Q: What does HSE12 give for MgRuNiAl(1 1 0) (space group F-43m) (film thickness 8.4 Å) (remark: doubtful)?
A: The DOS within ~0.2 eV of EF is 0.368 states/eV per atom.

Task: estimate the EAM (force field) result for Ni.
Answer: longitudinal acoustic velocity (polycrystalline average) 5.739 km s⁻¹, S-wave velocity of the polycrystalline material 3.089 km s⁻¹ and Debye temperature from elastic wave velocities 463.1 K
Experiment gives it a longitudinal speed of sound of 5850 m/s, a transverse speed of sound of 3.13 km/s and a Debye temperature of 440 K (calorimetric).

Q: What does r²SCAN+SOC give for V2WMo2(0001) (space group R-3m) (film thickness 13.3 Å)?
A: The DOS within ~0.2 eV of EF is 0.697 states/eV per atom.

Q: What does r²SCAN+rVV10 give for a Fe atom occupying a Ru lattice site in RuPdGa2 (space group Fm-3m) (1-in-8 replacement)?
A: The substitution energy E_sub is 0.9 eV.

Task: estimate the MACE-MPA-0 (machine-learned potential) result for SrLaSi4(1 0 0) (space group I-4m2) (film thickness 6.6 Å).
Answer: E_surf 0.9 J m⁻²

Task: estimate the HSE03 result for spinel MnFe2O4 (space group Fd-3m).
Answer: DOS within ~0.4 eV of EF 0.003 states/eV per atom and largest local spin magnetic moment μ_spin 4.330 Bohr magnetons
Measurements on it find an ordered moment of 4.6 μB (spinel, for Mn, 4.2 K, tetrahedral A site, neutron diffraction).

Q: What does PET-OMat-S (machine-learned potential) give for the (001) surface of Ba2Si (space group Pnma) (5.0 Å film)?
A: The E_surf is 0.2 J m⁻².

Task: estimate the HSE result for FrVTe2(0 0 1) (space group C2/c) (film thickness 11.3 Å) (remark: doubtful).
Answer: ionization potential 4.9 eV

Q: What does GGA-PBEsol give for a F atom occupying an O lattice site in La4O (space group Pm-3m) (doped with 25% fluorine)?
A: The DOS within ~0.4 eV of EF is 1.071 states/eV per atom.

Task: estimate the PET-OMat-S (machine-learned potential) result for a Li atom occupying a Cu lattice site in Ca4Cu (space group Cc) (1-in-6 replacement).
Answer: substitution energy E_sub 0.3 eV

Task: estimate the GGA-PBEsol result for a Cd atom occupying an Ag lattice site (next to 6 Ag and 6 Co) in Co5Ag3 (space group P1) (1-in-12 replacement).
Answer: lattice constant a 2.630 angstrom, unit cell dimension b 4.605 angstrom, unit-cell parameter c 8.939 angstrom, average nearest-neighbor distance at the 12-coordinate dopant site 2.696 angstrom and relative change in mean atomic volume 0.414 %

Task: estimate the GGA-PBEsol result for a (001)-oriented slab of Ni3P (with a thickness of about 10 Å).
Answer: lattice constant a 3.340 angstrom, unit cell dimension b 7.768 angstrom, average nearest-neighbor distance 2.196 angstrom and vertical distance between the top and bottom atoms 8.721 angstrom